First-principles data

PBEsol gives the (100) surface of InGa2N3 in Cmc21 (14.9 Å film) a conduction band minimum below the vacuum level of 4.9 eV. PBE predicts that the (11-20) surface of PbSnSe2 in R-3m (4.3 Å film) has a conduction band minimum below the vacuum level of 3.4 eV.